Simulation summary

formula & symmetry & theory & ab-plane hole mass [mₑ] \\
\hline
Fr2AmBr4 & I4/mmm & r2SCAN+rVV10 & 2.2 \\